First-principles data

Formula & Symmetry & Case & Theory & Result \\
\hline
CdMnSe2 & P3m1, No. 156 & - & DFT (PBEsol) & net magnetic moment 1.25 μB/atom \\
ZrTa2N3 & C2/m, No. 12 & external pressure of 5 GPa & PET-MAD-S 1.6 (machine-learned potential) & volume 11.0 Å³/atom \\
K2PdC2 & P-3m1 & +2.4% uniaxial strain along [0001] & PET-MAD-S 1.6 (machine-learned potential) & energy relative to the unstrained cell 9.472 meV/atom; uniaxial stress, positive in tension 5.285 GPa \\
Cs2Sn2Cl3Br3 & P-4m2, No. 115 & - & DFT (PBE) & formation energy -1.40 eV/atom \\